Simulation summary

transition-state theory on r2SCAN+rVV10 (no better than guessing on published processes) gives the initial uptake of MoCl5 after the inhibitor 3-hexyne (100 Pa; a layer with a one-molecule gap in each cell wherever it stays) on clean Mo(110) surface versus an a-TiO2 surface with 4.1 OH groups per nm² (precursor supplied at 10 Pa) (remark: this method missed its lab check on sticking probabilities; first steps on ideal surfaces, not a film's selectivity; one patch of a glass that a learned potential made; this approach missed its lab check on selectivity; uptake on Mo(110) may be too high; uptake on TiO2 is rough) an orders of magnitude by which uptake on Mo(110) is faster than on TiO2 at 250 °C of 0.0, an orders of magnitude by which uptake on Mo(110) is faster than on TiO2 at 400 °C of 0.1 and an orders of magnitude by which uptake on Mo(110) is faster than on TiO2 at 550 °C of 0.4.